{"compound": "Hf3Fe8Ir", "space_group": "R3m", "method": "r²SCAN", "magnetic moment [Bohr magnetons per atom]": 1.51}
{"compound": "CsGdSeS", "space_group": "P6_3mc", "method": "r²SCAN+rVV10", "magnetic moment [Bohr magnetons per atom]": 0.00}
{"compound": "MnPd6Au2", "space_group": "P-1", "method": "r²SCAN", "magnetic moment [Bohr magnetons per atom]": 0.00}
{"compound": "Rb2Hg2UI6", "space_group": "C2/m", "method": "r²SCAN+rVV10", "magnetic moment [Bohr magnetons per atom]": 0.00}